Compound	Space group	Theory	Result
LaO2	P-1	r2SCAN meta-GGA	n(La 5d) per atom summed over filled states 1.1; centroid of the occupied La 5d PDOS (E_VBM = 0) -1.69 eV; n(La 4f) per atom summed over filled states 0.2; centroid of the occupied La 4f PDOS (E_VBM = 0) -0.91 eV; n(O 2p) per atom summed over filled states 4.5; centroid of the occupied O 2p PDOS (E_VBM = 0) -1.80 eV
CsK2Mn3(P2O7)2Cl	P2/c	r2SCAN+U	n(P 3p) per atom summed over filled states 1.1; centroid of the occupied P 3p PDOS (E_VBM = 0) -6.15 eV; n(O 2p) per atom summed over filled states 5.1; centroid of the occupied O 2p PDOS (E_VBM = 0) -3.88 eV; n(Cl 3p) per atom summed over filled states 5.7; centroid of the occupied Cl 3p PDOS (E_VBM = 0) -1.83 eV
CsIn2NpBr6	R3	r2SCAN+U	n(Np 5f) per atom summed over filled states 4.2; centroid of the occupied Np 5f PDOS (E_VBM = 0) -0.47 eV; n(Br 4p) per atom summed over filled states 5.4; centroid of the occupied Br 4p PDOS (E_VBM = 0) -2.52 eV
SrMn2Cl6	P-31m	r2SCAN+U+rVV10	n(Mn 3d) per atom summed over filled states 5.2; centroid of the occupied Mn 3d PDOS (E_VBM = 0) -2.71 eV; n(Cl 3p) per atom summed over filled states 5.7; centroid of the occupied Cl 3p PDOS (E_VBM = 0) -2.35 eV
GeO2N	Pm	r2SCAN+rVV10	n(N 2p) per atom summed over filled states 3.0; centroid of the occupied N 2p PDOS (E_VBM = 0) -3.83 eV
Zr2Cu4As5	I4/mmm	r2SCAN meta-GGA	n(As 4p) per atom summed over filled states 3.8; occupied As 4p band center relative to the Fermi level -4.31 eV
SrZrP2	R-3m	r2SCAN meta-GGA	n(Zr 4d) per atom summed over filled states 2.7; n(P 3p) per atom summed over filled states 4.3; occupied P 3p band center relative to the Fermi level -2.29 eV
Gd2Zr2O5Se2	I4/mmm	r2SCAN meta-GGA	n(O 2p) per atom summed over filled states 4.9; centroid of the occupied O 2p PDOS (E_VBM = 0) -4.27 eV; n(Se 4p) per atom summed over filled states 4.7; centroid of the occupied Se 4p PDOS (E_VBM = 0) -1.76 eV
Sr2YNi2GaO7	Ima2	r2SCAN+U	n(Y 4d) per atom summed over filled states 1.2; centroid of the occupied Y 4d PDOS (E_VBM = 0) -3.46 eV; n(Ni 3d) per atom summed over filled states 8.2; centroid of the occupied Ni 3d PDOS (E_VBM = 0) -3.41 eV; n(Ga 4s) per atom summed over filled states 0.5; centroid of the occupied Ga 4s PDOS (E_VBM = 0) -6.92 eV
C12H13ClO	Cc	r2SCAN+rVV10	n(Cl 3p) per atom summed over filled states 5.1; centroid of the occupied Cl 3p PDOS (E_VBM = 0) -3.80 eV
Sc2ZnSn2	P4/mbm	r2SCAN meta-GGA	n(Sn 5p) per atom summed over filled states 3.3; occupied Sn 5p band center relative to the Fermi level -3.19 eV
TbCoGa5	P4/mmm	r2SCAN meta-GGA	n(Tb 5d) per atom summed over filled states 2.6; occupied Tb 5d band center relative to the Fermi level -3.01 eV; n(Co 3d) per atom summed over filled states 8.0; occupied Co 3d band center relative to the Fermi level -1.82 eV; n(Ga 4s) per atom summed over filled states 1.1; occupied Ga 4s band center relative to the Fermi level -6.59 eV
Ni5PtTe12	C2/m	r2SCAN+rVV10	n(Ni 3d) per atom summed over filled states 8.8; occupied Ni 3d band center relative to the Fermi level -2.66 eV; n(Pt 5d) per atom summed over filled states 8.8; occupied Pt 5d band center relative to the Fermi level -4.33 eV; n(Te 5s) per atom summed over filled states 1.9; occupied Te 5s band center relative to the Fermi level -11.82 eV
ScTi2Ir2	Cmcm	r2SCAN meta-GGA	n(Sc 3d) per atom summed over filled states 1.9; occupied Sc 3d band center relative to the Fermi level -2.75 eV; n(Ti 3d) per atom summed over filled states 2.9; occupied Ti 3d band center relative to the Fermi level -2.29 eV; n(Ir 5d) per atom summed over filled states 8.0; occupied Ir 5d band center relative to the Fermi level -3.63 eV
NiMnTe3	R-3	r2SCAN meta-GGA	n(Ni 3d) per atom summed over filled states 8.8; occupied Ni 3d band center relative to the Fermi level -2.34 eV; n(Mn 3d) per atom summed over filled states 5.5; occupied Mn 3d band center relative to the Fermi level -3.46 eV; n(Te 5s) per atom summed over filled states 1.9; occupied Te 5s band center relative to the Fermi level -11.63 eV
C18H11O7PRe2	P-1	r2SCAN+rVV10	n(P 3p) per atom summed over filled states 2.6; centroid of the occupied P 3p PDOS (E_VBM = 0) -4.53 eV; n(O 2p) per atom summed over filled states 4.4; centroid of the occupied O 2p PDOS (E_VBM = 0) -6.29 eV
ZrRuRhZn	Pmmm	r2SCAN meta-GGA	n(Zr 4d) per atom summed over filled states 3.0; occupied Zr 4d band center relative to the Fermi level -2.86 eV; n(Ru 4d) per atom summed over filled states 7.6; occupied Ru 4d band center relative to the Fermi level -1.96 eV; n(Rh 4d) per atom summed over filled states 8.5; occupied Rh 4d band center relative to the Fermi level -2.46 eV
CsNa2Y2(BO3)(PO4)2	Cmcm	r2SCAN meta-GGA	n(Cs 5p) per atom summed over filled states 6.0; centroid of the occupied Cs 5p PDOS (E_VBM = 0) -6.42 eV; n(Y 4d) per atom summed over filled states 1.2; centroid of the occupied Y 4d PDOS (E_VBM = 0) -2.83 eV; n(B 2p) per atom summed over filled states 1.0; centroid of the occupied B 2p PDOS (E_VBM = 0) -3.73 eV
ScMnAl5	P4/mmm	r2SCAN meta-GGA	n(Sc 3d) per atom summed over filled states 2.2; occupied Sc 3d band center relative to the Fermi level -2.07 eV; n(Mn 3d) per atom summed over filled states 6.0; occupied Mn 3d band center relative to the Fermi level -2.05 eV; n(Al 3p) per atom summed over filled states 2.2; occupied Al 3p band center relative to the Fermi level -3.38 eV
C22H20F12HgN4P2	P-1	r2SCAN+rVV10	n(C 2p) per atom summed over filled states 2.8; centroid of the occupied C 2p PDOS (E_VBM = 0) -4.62 eV; n(P 3p) per atom summed over filled states 0.8; centroid of the occupied P 3p PDOS (E_VBM = 0) -7.91 eV; n(F 2p) per atom summed over filled states 5.6; centroid of the occupied F 2p PDOS (E_VBM = 0) -4.77 eV
CaScAgAu	P4mm	r2SCAN meta-GGA	n(Sc 3d) per atom summed over filled states 1.9; occupied Sc 3d band center relative to the Fermi level -2.10 eV; n(Ag 4d) per atom summed over filled states 9.8; occupied Ag 4d band center relative to the Fermi level -5.15 eV; n(Au 5d) per atom summed over filled states 9.7; occupied Au 5d band center relative to the Fermi level -5.07 eV
Cs2BaTa6O3Br15	P-31c	r2SCAN+rVV10	n(Cs 5p) per atom summed over filled states 6.0; occupied Cs 5p band center relative to the Fermi level -8.07 eV; n(Ba 5p) per atom summed over filled states 6.0; occupied Ba 5p band center relative to the Fermi level -12.46 eV; n(Ta 5d) per atom summed over filled states 3.4; occupied Ta 5d band center relative to the Fermi level -2.78 eV
Ag2AlGeTe4	Pmn21	r2SCAN+rVV10	n(Te 5s) per atom summed over filled states 1.7; occupied Te 5s band center relative to the Fermi level -11.76 eV; n(Te 5p) per atom summed over filled states 4.4; occupied Te 5p band center relative to the Fermi level -3.15 eV
Dy2Zn(SO4)2(TeO3)2	P-1	r2SCAN meta-GGA	n(Dy 5d) per atom summed over filled states 1.1; centroid of the occupied Dy 5d PDOS (E_VBM = 0) -3.59 eV; n(Zn 3d) per atom summed over filled states 9.9; centroid of the occupied Zn 3d PDOS (E_VBM = 0) -3.96 eV; n(Te 5s) per atom summed over filled states 1.3; centroid of the occupied Te 5s PDOS (E_VBM = 0) -7.77 eV
FrSb(AsO4)2	P-3	r2SCAN meta-GGA	n(Sb 5s) per atom summed over filled states 0.7; centroid of the occupied Sb 5s PDOS (E_VBM = 0) -9.13 eV; n(Sb 5p) per atom summed over filled states 1.1; centroid of the occupied Sb 5p PDOS (E_VBM = 0) -5.80 eV; n(As 4s) per atom summed over filled states 0.5; centroid of the occupied As 4s PDOS (E_VBM = 0) -8.49 eV
Ca2Cu3AuAs4	P-4m2	r2SCAN meta-GGA	n(As 4p) per atom summed over filled states 4.2; occupied As 4p band center relative to the Fermi level -3.69 eV
ordered La2BiSe0.5S0.5	Imma	r2SCAN+rVV10	n(La 5d) per atom summed over filled states 2.0; n(La 4f) per atom summed over filled states 0.2; occupied La 4f band center relative to the Fermi level -1.98 eV; n(Bi 6s) per atom summed over filled states 1.5; occupied Bi 6s band center relative to the Fermi level -10.73 eV; n(Bi 6p) per atom summed over filled states 3.6
C22H29BO4	P1	r2SCAN+rVV10	n(O 2p) per atom summed over filled states 4.6; centroid of the occupied O 2p PDOS (E_VBM = 0) -4.20 eV
In2Nb3Se4S2	P-6m2	r2SCAN+rVV10	n(In 5s) per atom summed over filled states 1.6; occupied In 5s band center relative to the Fermi level -3.98 eV; n(In 5p) per atom summed over filled states 1.3; n(Nb 4d) per atom summed over filled states 4.2; occupied Nb 4d band center relative to the Fermi level -2.68 eV; n(Se 4p) per atom summed over filled states 4.3
Au4SnGe2	C2/m	r2SCAN meta-GGA	n(Au 5d) per atom summed over filled states 9.6; occupied Au 5d band center relative to the Fermi level -4.83 eV; n(Sn 5s) per atom summed over filled states 1.7; occupied Sn 5s band center relative to the Fermi level -6.97 eV; n(Sn 5p) per atom summed over filled states 2.5; occupied Sn 5p band center relative to the Fermi level -3.41 eV
NbPd4Au2	P1	r2SCAN meta-GGA	n(Nb 4d) per atom summed over filled states 4.0; occupied Nb 4d band center relative to the Fermi level -3.15 eV; n(Pd 4d) per atom summed over filled states 9.3; occupied Pd 4d band center relative to the Fermi level -2.93 eV; n(Au 5d) per atom summed over filled states 9.6; occupied Au 5d band center relative to the Fermi level -4.78 eV
Ba2NiGe3	Fmmm	r2SCAN meta-GGA	n(Ba 5p) per atom summed over filled states 6.0; occupied Ba 5p band center relative to the Fermi level -13.55 eV; n(Ni 3d) per atom summed over filled states 9.0; occupied Ni 3d band center relative to the Fermi level -1.48 eV; n(Ge 4s) per atom summed over filled states 1.5; occupied Ge 4s band center relative to the Fermi level -8.26 eV